Computed values

r²SCAN predicts that interstitial H in non-crystalline In-Hf oxide of metal ratio In:Hf = 5:1 (155-atom model no. 6, E_F = E_CBM, chemical potential from ½H2) (remark: a learned potential made the glass; not checked against measurements; the trap may ionise in a larger cell; includes a lasting rearrangement of the glass) has a formation energy E_f at the most favorable site for OH with two neighboring trapped electrons at charge -1 of 0.47 eV. HSE06 predicts that interstitial hydrogen in amorphous indium aluminum zinc oxide (In:Al:Zn = 3:1:2) (154-atom model no. 3, E_F = E_CBM, chemical potential from ½H2) (remark: a learned potential made the glass; not checked against measurements) has a min. E_f over sites (charge state +1) of -1.27 eV, a lowest formation energy over sites at charge -1, considering only hydride configurations at -1 of 0.73 eV and a formation energy E_f at the most favorable site for OH with two neighboring trapped electrons at charge -1 of 0.19 eV. HISS predicts that interstitial H in amorphous In-Ga-Mg oxide (In:Ga:Mg = 1:1:1) (154-atom sample no. 1, Fermi level at the conduction band minimum, against ½H2) (remark: a learned potential made the glass; not checked against measurements) has a lowest formation energy over sites at charge -1, considering only hydride configurations at -1 of 0.09 eV. r²SCAN predicts that interstitial hydrogen in amorphous indium–gallium–tin–zinc oxide, In:Ga:Sn:Zn = 2:1:1:2 (145-atom model no. 6, E_F = E_CBM, chemical potential from ½H2) (remark: a learned potential made the glass; not checked against measurements; the trap may ionise in a larger cell; includes a lasting rearrangement of the glass) has a formation energy E_f at the most favorable site for OH with two neighboring trapped electrons at charge -1 of 0.50 eV. DD-PBE0 gives interstitial H in amorphous In-Si-Zn oxide (In:Si:Zn = 3:1:2) (145-atom sample no. 2, Fermi level at the conduction band minimum, against ½H2) (remark: a learned potential made the glass; not checked against measurements) a min. E_f over sites (charge state +1) of -0.62 eV and a lowest formation energy over sites at charge -1, considering only hydride configurations at -1 of -0.08 eV. r²SCAN gives interstitial hydrogen in amorphous indium tungsten zinc oxide (In:W:Zn = 3:1:2) (155-atom model no. 5, E_F = E_CBM, chemical potential from ½H2) (remark: a learned potential made the glass; not checked against measurements; includes a lasting rearrangement of the glass) a formation energy E_f at the most favorable site for OH with two neighboring trapped electrons at charge -1 of -1.09 eV. HISS predicts that interstitial H in non-crystalline In-Zn oxide of metal ratio In:Zn = 1:5 (150-atom model no. 1, E_F = E_CBM, chemical potential from ½H2) (remark: a learned potential made the glass; not checked against measurements; includes a lasting rearrangement of the glass) has a formation energy E_f at the most favorable site for OH with two neighboring trapped electrons at charge -1 of -0.17 eV. HISS predicts that interstitial hydrogen in amorphous indium tin zinc oxide (In:Sn:Zn = 1:1:1) (150-atom model no. 6, E_F = E_CBM, chemical potential from ½H2) (remark: a learned potential made the glass; not checked against measurements) has a min. E_f over sites (charge state +1) of -1.22 eV, a lowest formation energy over sites at charge -1, considering only hydride configurations at -1 of 0.92 eV and a formation energy E_f at the most favorable site for OH with two neighboring trapped electrons at charge -1 of 0.25 eV. DD-PBE0 predicts that interstitial H in non-crystalline Sn-Zn oxide of metal ratio Sn:Zn = 1:2 (154-atom model no. 3, E_F = E_CBM, chemical potential from ½H2) (remark: a learned potential made the glass; not checked against measurements; includes a lasting rearrangement of the glass) has a formation energy E_f at the most favorable site for OH with two neighboring trapped electrons at charge -1 of -0.88 eV. r²SCAN gives interstitial hydrogen in amorphous indium gallium zinc oxide (In:Ga:Zn = 1:3:6) (154-atom model no. 3, E_F = E_CBM, chemical potential from ½H2) (remark: a learned potential made the glass; not checked against measurements; the trap may ionise in a larger cell; includes a lasting rearrangement of the glass) a formation energy E_f at the most favorable site for OH with two neighboring trapped electrons at charge -1 of 0.68 eV. HISS predicts that interstitial H in non-crystalline In-Ti oxide of metal ratio In:Ti = 5:1 (155-atom model no. 4, E_F = E_CBM, chemical potential from ½H2) (remark: a learned potential made the glass; not checked against measurements) has a min. E_f over sites (charge state +1) of -0.47 eV and a lowest formation energy over sites at charge -1, considering only hydride configurations at -1 of -0.01 eV. HSE06 (relaxed in HSE06) gives interstitial H in non-crystalline In-Sn oxide of metal ratio In:Sn = 5:1 (155-atom model no. 4, E_F = E_CBM, chemical potential from ½H2) (remark: a learned potential made the glass; not checked against measurements) a min. E_f over sites (charge state +1) of -1.84 eV and a lowest formation energy over sites at charge -1, considering only hydride configurations at -1 of 0.72 eV.